DFT results

Compound & Symmetry & Case & Functional & Remark & Largest spin moment on one atom [μB] \\
\hline
ZnCrAlS4 & Imma & - & TASK & - & 3.015 \\
HfTiBr6 & P-31m & neutral Hf self-interstitial, 24-atom host supercell & r2SCAN+D3(BJ) & - & 1.283 \\
Al4PAsSb2 & R3m & neutral Al-on-Sb antisite defect (site 2 of 2), 32-atom host supercell & WC & - & 0.000 \\
Al4CO4 & Cmc2_1 & Nb incorporated on the Al sublattice (site 3 of 3), 12.5% Nb doping & TM & doubtful: differences from other cells or methods may come from unequal k-meshes, smearings or other settings & 1.222 \\
MoO2 (110) & Fm-3m & 8.7 Å thick film & DFT (r2SCAN) & doubtful: two programs disagree under PBEsol & 1.449 \\
NbOBrI2 & C2/m & neutral Br vacancy, 30-atom cell & hybrid DFT (HSE06) & doubtful: differences from other cells or methods may come from unequal k-meshes, smearings or other settings & 0.458 \\
MgMnC2O6 & R-3 & - & DFT-PBEsol & - & 4.345 \\
NiO2F & C2221 & (110) surface, 7.9 Å film & DFT (r2SCAN) & - & 1.627 \\